Simulation summary

The (001) surface of CuTaS3 in Pnma (17.5 Å film) was studied in DFT (PBEsol), where its electron affinity equals 5.22 eV.
Within DFT (PBEsol), a (11-20)-oriented delafossite CuYO<sub>2</sub> surface in R-3m (slab thickness = 7.0 Å) is found to have an electron affinity of 1.89 eV.
A (110) surface slab of cadmium telluride CdTe (approx. thickness 14 Å, Se instead of the outermost Te) was studied in HSE06@PBE, where its electron affinity equals 4.06 eV.
A two-dimensional structure of Hf<sub>6</sub>Te<sub>5</sub>SeS<sub>6</sub> was studied in DFT (PBE), where its electron affinity equals 4.90 eV.
Within HSE06@PBE, a (110) film of Si2N2O (about 14 Å thick, with P for the outermost N) is found to have an electron affinity of 3.50 eV.
The (11-20) surface plane of aluminum gallium arsenide Al<sub>2</sub>GaAs<sub>3</sub> in P3m1 (slab thickness = 6.0 Å) was studied in DFT (PBEsol), where its electron affinity equals 5.06 eV.
Within PBE+SOC, a 2D form of VMo2ReS8 is found to have an electron affinity of 4.46 eV.
a (001)-oriented α-cristobalite SiO<sub>2</sub> surface (slab thickness = 8.9 Å) was studied in r2SCAN meta-GGA, where its electron affinity equals 4.04 eV. When SiO2 (phase not stated) is measured, the electron affinity is 0.9 eV.
Within PBE0, a two-dimensional structure of NiO<sub>8</sub>ICl in R3 (1L) (remark: doubtful) is found to have an electron affinity of 5.89 eV.
A sheet of Sb4Se3Te3 in C2/m (1 layer) was studied in r2SCAN+D3(BJ), where its electron affinity equals 4.46 eV.
Within DFT (PBEsol), the (0001) surface of Sc2O3 in P-3m1 (11.1 Å film) is found to have an electron affinity of 3.17 eV.
Within DFT-LDA, a (0001)-oriented ilmenite-type ZnSnO<sub>3</sub> surface in R-3 (slab thickness = 4.8 Å) is found to have an electron affinity of 4.80 eV.